Computed values

K2Na2SnO4 [C2/m], fixed K2Na2PbO4 cell; r2SCAN50; calculated band-gap energy 5.64 eV
InAl3As3N [Pm]; DFT (r2SCAN); ρ_calc 4.455 g/cc; average nearest-neighbor distance ⟨d_NN⟩ 2.225 angstrom; lattice constant a 6.264 angstrom; b 3.828 angstrom; cell length c 6.754 angstrom; β (conventional cell) 90.03 deg